First-principles data

When substitutional cobalt on the zirconium site (Co(Zr)) in monoclinic zirconia (space group P21/c, No. 14) (charge -1, spin 2, about C1 symmetry, nucleus: Zr with 7 O at 2.05 to 2.29 Å, 3.82 Å from the atom with the most spin) is calculated with DD-PBE0 on HSE06 geometries (remark: hardly checked against measurements for such a metal; the isotropic part is numerically unsure by about 3 MHz; the isotropic part lacks core polarization), the a_iso(⁹¹Zr) is -5.43 MHz.